DFT results

## TaTe4 (space group C2/c), Lu substituting for Ta, 1 in 6
PBEsol results
computed HOMO-LUMO gap: 0.000 eV

## monoclinic Ag$_2$CO$_3$, Pt-on-Ag substitution (Pt$_{Ag}$), 1 in 12
HSE06 results
computed HOMO-LUMO gap: 1.175 eV
net spin magnetisation per cell: 1 Bohr magnetons
largest single-site spin moment (m$_{max}$): 0.485 Bohr magnetons